monoclinic MnPt4 (C2/m, #12)
functional: r2SCAN
Mn 3d partial density of states at the Fermi level per eV per Mn atom: 0.22
Pt 5d partial density of states at the Fermi level per eV per Pt atom: 0.87

PtCu4 (I4/m)
functional: r2SCAN
Pt 5d partial density of states at the Fermi level per eV per Pt atom: 0.30
Cu 3d partial density of states at the Fermi level per eV per Cu atom: 0.12